First-principles data

According to HSE06 on r2SCAN+rVV10 geometries, La-doped anatase TiO2 with 2 La on the Ti sublattice and 2 Li at interstitial sites per 8 f.u. (lowest arrangement found, stress-free) (remark: the same calculation in r2SCAN+rVV10 missed its lab check; the anatase cell is partly reconstructed; these methods wrongly put other TiO2 phases below rutile) has a ΔE vs. rutile of -189.4 meV per formula unit.

At the r2SCAN level, interstitial bromine diffusion in TiSi2 (No. 70) (at rest Br takes a site of Si and pushes that atom out, at the highest saddle for diffusion in three dimensions, Br next to 2 Ti and 6 Si, host Si displaced off the lattice sites) shows a shortest Br-Ti interatomic distance of 2.40 Å, a shortest Br-Si interatomic distance of 2.44 Å and a d(Br–V_Si) with the vacancy at the nearest ideal Si site of 1.26 Å.

According to ωB97M-V//ωB97X-D3(BJ), gaseous Al(SiH3) (name: (silyl)aluminium) has an Al 3p character of the added electron's orbital in the geometry-optimised anion of 90 %, a H 1s character of the added electron's orbital in the geometry-optimised anion of 5 % and a r.m.s. radius of the attached electron's orbital in the geometry-optimised anion of 2.5 Å.

According to PBEsol ΔSCF on r2SCAN+rVV10 geometries, a Br atom (bonded to Si of the surface) of reacted HBr (split into Br (on Si) and H (on Si)) on bare Si(100), with buckled dimers (p(2×2)) (coverage 0.85 per nm²) (remark: not checked against measurements; other products may be lower) has a Br 3d5/2 core-electron binding energy shift (ΔCEBE) relative to Br bound to H in an isolated HBr molecule of -3.22 eV.

At the ωB97M-V//ωB97X-D3(BJ) level, gaseous CrO2F2 (name: difluorodioxochromium) (remark: spin-contaminated) shows a contribution of oxygen 2p atomic orbitals to the molecular orbital that loses an electron on vertical ionization of 97 % and a root-mean-square radius of the orbital emptied on vertical ionisation of 1.5 Å.

According to r2SCAN, hydrogen at an interstitial site in MoC (No. 187) (most stable site, H next to 3 Mo and 6 C) has a shortest H-Mo interatomic distance of 1.73 Å, a shortest H-C interatomic distance of 2.22 Å and a shortest distance from H to any Mo site of the undistorted host lattice of 1.68 Å.

According to LAK on r2SCAN geometries, a Zn atom (bonded to 4 O at 1.91 to 2.08 Å) in amorphous oxide with a metal composition of In:Ga:Zn = 1:1:2 (defect-free, quenched sample 1) (remark: such values missed their lab check; a learned potential made the glass) has a zinc-67 quadrupolar coupling C_Q of 20.6 MHz.

According to r2SCAN+rVV10, the removal of one surface atom as AlCl(g) on clean Al(100) surface after uptake of 9.4 Cl atoms/nm² (1.27 nm² cell) (remark: not checked against measurements; a rebuilt layer, which a real surface needn't reach; an upper bound) has an E_rem, lowest value among the sites found, any ligands sourced from the surface of 2.37 eV.

At the RPBE//r2SCAN+rVV10 level, TaN(100) slab (cubic polymorph), initially bare, with F surface coverage of 20.8 atoms per square nanometre (0.77 nm² cell) (remark: a rebuilt layer, which a real surface needn't reach; r2SCAN+rVV10's magnetism here may be an artefact; the slab may be too thin; the starting surface has a lower form) shows a vacuum level relative to the Fermi level of 5.57 eV and a work function change relative to the unmodified surface of 2.63 eV.

At the HSE06 (partly with r2SCAN force constants) + T-matrix and Boltzmann transport level, copper at an interstitial site in beta-Ga2O3 (No. 12) (charge +1, no free-carrier scattering, 1e20 defects/cm³, averaged over directions) (remark: the same calculation in r2SCAN missed its lab check on dopants that give free carriers; the defect's scattering is probably a little low) shows a phonon thermal conductivity at 300 K including only the defect's force-constant perturbation and not its mass of 14.4 W m-1 K-1.

At the B2GP-PLYP-D3(BJ)//ωB97X-D3(BJ) level, the loss of F⁻ from CoF4 on gas-phase electron attachment to leave neutral CoF3 (remark: not checked against measurements) shows a thermodynamic threshold (T = 0 K) of -1.62 eV.

At the r2SCAN with HSE06 band edges level, silicon at an interstitial site in Ta3N5 (No. 63) (remark: a lower state may be missing) shows an ε(4+/2+) − Ev of 2.13 eV and an Ec − ε(4+/2+) of 0.14 eV.

According to HSE06 on r2SCAN geometries, an O atom (bonded to 1 In and 2 Ga; 3.50 Å from the defect) at interstitial H (charge -1; as H on metal; nearest metals Ga at 1.6 Å, Ga at 2.5 Å, In at 2.7 Å, Ga at 3.2 Å and Ga at 3.8 Å) in low-density a-InGaZnO4 (ρ = 5.24 g/cm³) (remark: such values missed their lab check; a learned potential made the glass; usually not the lowest form at this charge) has a C_Q(¹⁷O) of 5.35 MHz.

At the r2SCAN+rVV10 level, the reaction Si-O + NH3 → Si-NH2 + H-O of one molecule with one Si-O bond in non-crystalline SiO2 of normal mass density from a bond-switching simulation (at one 1.63 Å bond picked for a low transition state, with the attacked Si bonded to 4 O, and the leaving O to 2 Si at an angle of 133° to the bond, with the molecule beside it, before it reacts) (remark: the glass is a bond-switching model; other bonds change too) shows a Bader charge on Si at the site of attack of 3.26 e, a partial charge (Bader) on the leaving O of -1.63 e, an atoms-in-molecules (AIM) net charge of the molecule's nitrogen of -1.27 e and a transferred-H Bader charge of 0.44 e.

At the r2SCAN-D4//ωB97X-D3(BJ) level, the unimolecular decomposition of GeCl(NH2)3(g) to Ge(NH2)3(g) and Cl(g) (remark: not checked against measurements) shows a bond dissociation energy at 0 K of 4.14 eV.

According to RPBE on rescaled r2SCAN geometries, interstitial argon diffusion in Rh (No. 225) (remark: not checked against measurements; the small cell strains the interstitial, raising its energy; the small cell strains the saddle, raising its energy) has an Em (3D diffusion, without ZPE) of 0.51 eV and a 3D diffusion barrier with r2SCAN zero-point correction of 0.49 eV.